Computed values

Within r2SCAN with the coupling to phonons, 1H-CaAlSi is found to have a γ (r2SCAN) of 4.19 mJ/(mol K²). Within r2SCAN with the coupling to phonons, Li5MgSi2 (lithium magnesium silicide) [P-4m2] is found to have a γ (r2SCAN) of 6.05 mJ/(mol K²). Within r2SCAN with the coupling to phonons, Hf3W2ReGe3 [Amm2] is found to have a γ (r2SCAN) of 39.43 mJ/(mol K²). the Li-Sn compound LiSn [I213] was studied in r2SCAN with the coupling to phonons, where its γ (r2SCAN) equals 2.14 mJ/(mol K²). Within r2SCAN with the coupling to phonons, antiperovskite La3AlN [Pm-3m] is found to have a γ (r2SCAN) of 7.37 mJ/(mol K²). Within r2SCAN with the coupling to phonons, Zr2MoTc3 [R-3m] is found to have a γ (r2SCAN) of 23.52 mJ/(mol K²). Within r2SCAN with the coupling to phonons, YPd2Si2 (yttrium palladium silicide) [I4/mmm] is found to have a γ (r2SCAN) of 6.73 mJ/(mol K²). CdI2-type rhodium ditelluride was studied in r2SCAN with the coupling to phonons, where its γ (r2SCAN) equals 7.53 mJ/(mol K²). Within r2SCAN with the coupling to phonons, Zr4N3S [P63/mmc] is found to have a γ (r2SCAN) of 9.01 mJ/(mol K²). Tl2Sb (thallium antimonide) [P-62m] was studied in r2SCAN with the coupling to phonons, where its γ (r2SCAN) equals 4.17 mJ/(mol K²). Li4RhH4 (lithium rhodium hydride) [I4/m] was studied in r2SCAN with the coupling to phonons, where its γ (r2SCAN) equals 3.52 mJ/(mol K²). Within r2SCAN with the coupling to phonons, TiAl2Si (titanium aluminum silicide) [I4/mmm] is found to have a γ (r2SCAN) of 6.82 mJ/(mol K²). Within r2SCAN with the coupling to phonons, the Li-Ag-In compound Li2AgIn [F-43m] is found to have a γ (r2SCAN) of 4.11 mJ/(mol K²). Pt4PbSb7 (platinum lead antimonide) [R3] was studied in r2SCAN with the coupling to phonons, where its γ (r2SCAN) equals 11.68 mJ/(mol K²). YMgRh4 [P63mc] was studied in r2SCAN with the coupling to phonons, where its γ (r2SCAN) equals 8.98 mJ/(mol K²). Pt4Hg2Si (platinum mercury silicide) [P4/mmm] was studied in r2SCAN with the coupling to phonons, where its γ (r2SCAN) equals 5.47 mJ/(mol K²).